Simulation summary

| crystal | space group | system | functional | remark | result |
|---|---|---|---|---|---|
| PbSi2CGe2 | P3m1 | - | DFT (PBE) | doubtful: it includes the strain energy of another functional's geometry | formation energy 0.30 eV per atom |
| BaAlBO3F2 | P-62c | - | DFT (PBEsol) | - | bulk modulus K 77 GPa |
| LaIrGe | I41md | +1.6% uniaxial deformation along [001], cell otherwise fixed | DFT (r2SCAN) | - | mean NN distance 2.692 angstrom; shortest Ir nearest-neighbour distance 2.464 angstrom; maximum first-shell Ir–neighbour separation r_max 2.480 angstrom |
| HfZrCN | P-6m2 | - | AM05 | - | cell volume per atom 12.1 Å³/atom |